[mBEEF] YMg2 (I41/amd), (001) slab, 13.8 Å slab: work function = 3.1 eV
[HSE06 hybrid DFT] Co4Pd (R-3m), (11-20) surface, 6.3 Å film: work function = 4.4 eV
[DFT (PBEsol)] In3NiRh2Y3 (P-62m), (10-10) slab, 6.4 Å slab: work function = 3.3 eV
[DFT-LDA] SnTi3 (I4/mmm), (100) slab, 8.0 Å slab: work function = 4.1 eV